DFT results

At the transition-state theory on r²SCAN+rVV10 with PBEsol's prefactor level, one Ni adatom at the triangular-microfaceted B step of the Rh(111) surface (remark: this method missed its lab check on barriers; the slab's magnetism may be an artefact) shows a per-path rate constant for hopping along the foot of the step at 25 °C of 61000 s⁻¹, a per-path rate constant for hopping along the foot of the step at 100 °C of 2e+06 s⁻¹, a per-path rate constant for hopping along the foot of the step at 250 °C of 1e+08 s⁻¹ and a per-path rate constant for hopping along the foot of the step at 400 °C of 9.5e+08 s⁻¹.
According to transition-state theory on r²SCAN+rVV10 with PBEsol's prefactor, one Pt adatom at the triangular-microfaceted B step of the Zr(0001) surface (remark: this method missed its lab check on barriers; the slab's magnetism may be an artefact; only a scale, as the barrier is under 3 kT) has a per-path rate constant for hopping along the foot of the step at 400 °C of 7e+10 s⁻¹.
According to transition-state theory on RPBE with r²SCAN+rVV10's prefactor, one Co adatom at the triangular-microfaceted B step of the Os(0001) surface (remark: the same calculation in r2SCAN+rVV10 missed its lab check on barriers) has a per-path rate constant for hopping along the foot of the step at 25 °C of 16000 s⁻¹, a per-path rate constant for hopping along the foot of the step at 100 °C of 690000 s⁻¹, a per-path rate constant for hopping along the foot of the step at 250 °C of 5.1e+07 s⁻¹ and a per-path rate constant for hopping along the foot of the step at 400 °C of 5.6e+08 s⁻¹.
At the transition-state theory on r²SCAN+rVV10 level, a single Mg adatom at a type-A step edge (square microfacet) of Ag(111) (remark: this method missed its lab check on barriers) shows a per-path rate constant for hopping along the foot of the step at 25 °C of 6.1e+08 s⁻¹, a per-path rate constant for hopping along the foot of the step at 100 °C of 3.6e+09 s⁻¹, a per-path rate constant for hopping along the foot of the step at 250 °C of 2.8e+10 s⁻¹ and a per-path rate constant for hopping along the foot of the step at 400 °C of 8.5e+10 s⁻¹.